First-principles data

When Ba2CN2Br2 (C2/m) is calculated with DFT (PBEsol), the elastic Debye temperature is 180.4 K.
When the mercury zinc sulfide HgZn2S3 (P3m1) is calculated with DFT-LDA, the elastic Debye temperature is 247.3 K.
When Ba2SrAg intermetallic (Pnma) is calculated with DFT (PBEsol), the elastic Debye temperature is 116.7 K.
We ran r2SCAN meta-GGA on ordered Cs0.75Rb0.25AuO (Imm2) and found that its elastic Debye temperature is 138.7 K.
We ran DFT (PBEsol) on Ag6Cu intermetallic (Immm) and found that its elastic Debye temperature is 240.3 K.
When Ru3PtZn intermetallic (C2/c) is calculated with PET-OMAD-S (machine-learned potential), the elastic Debye temperature is 427.5 K.
We ran DFT (PBEsol) on Au3SbBi2 (Cmcm) and found that its elastic Debye temperature is 146.5 K.
We ran DFT (PBEsol) on the magnesium tin nitride MgSnN2 (I-42d) and found that its elastic Debye temperature is 471.3 K.
We ran DFT (PBEsol) on ordered Mg0.25Hg0.25Zn0.5S (R3m) and found that its elastic Debye temperature is 264.8 K.
When Nb3MoCN2 (Immm) is calculated with DFT (PBEsol), the elastic Debye temperature is 659.9 K.
We ran DFT (PBEsol) on La8AgCu2 (C2/m) and found that its elastic Debye temperature is 157.2 K.
When the lithium copper oxide Li5CuO4 (C2/m) is calculated with DFT (PBEsol), the elastic Debye temperature is 624.7 K.